Computed values

crystal & symmetry & case & theory & remark & result \\
\hline
Ba$_2$Y$_2$AgAuTe$_6$ & Amm2 & - & LDA & doubtful: it includes the strain energy of another functional's geometry & mixing enthalpy with respect to Cmcm BaYAgTe$_3$ and Cmcm BaYAuTe$_3$ -0.257 meV per atom \\
ZrGe & Cmcm & (010) surface, 15.1 Å film & r2SCAN & - & avg. NN distance r$_{NN}$ 2.738 Å; separation of the film's two opposite outermost atomic planes 12.83 Å; closest atom–atom distance 2.699 Å \\
CoPdSi (100) surface & P4/nmm & 7.0 Å film & PBEsol+DMFT & - & highest long-lived on-site d-electron moment in the paramagnetic (PM) phase 0.532 μB; maximum short-time (τ = 0) d-shell moment 1.425 μB; mass enhancement factor 1.730 \\
Au$_5$Ag$_6$Zn (001) surface & Immm & 18.1 Å film & HSE06 & doubtful: the k-mesh, or the interpolation on it, may be too coarse & electron work function 4.4 eV \\
CdHg2Se2Te & Cmc21 & (100) surface, 19.8 Å film & r2SCAN & - & electron affinity 4.8 eV \\
ThTl$_2$F$_6$ & P-62m & neutral native Tl interstitial (Tl$_\text{i}$), 27-atom cell, from the pure elements & HSE06 & doubtful: it includes the strain energy of another functional's geometry & ΔE$_f$ 2.3 eV \\
GaAl$_3$N$_3$P & Pm & Cd incorporated on the Ga sublattice (Cd$_\text{Ga}$), 1 in 4 & r2SCAN & - & lattice parameter a 5.455 Å; unit-cell edge length b 3.249 Å; lattice constant c 5.807 Å; mean dopant-site bond length (CN = 4) 2.267 Å; change in average atomic volume 1.472 % \\
TaPd$_2$Cu (110) surface & P4/mmm & 4.0 Å film & HSE06 & - & electron work function 4.4 eV \\
PdF5 & C2/c & neutral H interstitial, 36-atom cell, Pd-rich & r2SCAN+D3(BJ) & - & ΔE$_f$ -3.3 eV \\
BaCa$_6$ (10-10) surface & R-3 & 4.7 Å film & optPBE-vdW & - & calculated energy gap 0.0 eV \\
Sc$_3$PtZn$_3$Si$_2$ & P31m & neutral Xe at an interstitial site (Xe$_\text{i}$), 27-atom cell & r2SCAN+SOC & - & electronic DOS in a window of about ±0.4 eV centered on the Fermi energy 0.336 states/eV per atom \\
RbKMg$_2$H$_6$ & P4/mmm & - & HSE06 & - & calculated maximum gap around the Fermi energy 3.390 eV; calculated E$_{LUMO}$ − E$_{HOMO}$ 3.390 eV \\
Be2SeTe & P-4m2 & Sb substituting for Se, 1 in 16 & LC-ωPBE & - & calculated E$_{LUMO}$ − E$_{HOMO}$ 4.834 eV; total spin moment per cell 1 μB; maximum spin magnetic moment on a single atom 0.233 μB \\
Sc6MnAs2 & - & (10-10) film, about 12 Å thick (on the ordered crystal's own axes), with Ti for the outermost Sc & HSE03 & - & net magnetization 0.0 μB per atom \\
MgNbOsGa & F-43m & (110) surface, 15.5 Å film & r2SCAN & - & avg. NN distance r$_{NN}$ 2.651 Å; separation of the film's two opposite outermost atomic planes 14.89 Å; closest atom–atom distance 2.539 Å \\
BaRuZnP & - & (100) film, about 8 Å thick (on the ordered crystal's own axes), with Os for the outermost Ru & LDA & - & electron work function 3.1 eV \\
Sc$_2$Hf$_3$Zr$_3$N$_8$ & Fmmm & - & r2SCAN & - & ΔE$_f$ -2.1 eV atom⁻¹ \\
Fe$_2$ZnAl & I-4m2 & - & PBEsol & - & cell volume per atom 12 Å³ per atom \\
LaYFe2CGe2 & Cm & - & r2SCAN & without LO-TO splitting & ω$_{max}$(Γ) 846 cm-1 \\
Ca2Ti2SnO8 & C2/m & - & r2SCAN & - & closest atom–atom distance 1.899 Å \\
MoAl$_5$ & R-3c & Zn incorporated on the Mo sublattice (Zn$_\text{Mo}$), 12.5% Zn & PBEsol & - & electronic DOS in a window of about ±0.4 eV centered on the Fermi energy 0.325 states/eV per atom \\
HfTi3O8 & Cm & neutral O vacancy (site 1 of 8), 36-atom cell, from the pure elements & PBEsol & - & ΔE$_f$ 5.0 eV \\
Mg3YCu8 & Cm & Ni substituting for Cu (site 1 of 4), 1 in 24 & HSE06 & - & electronic DOS in a window of about ±0.4 eV centered on the Fermi energy 0.386 states/eV per atom \\
CaZn3Ge2 & C2/m & (100) surface, 14.4 Å film & LDA & doubtful: it includes the strain energy of another functional's geometry & surface energy 1.0 J m⁻² \\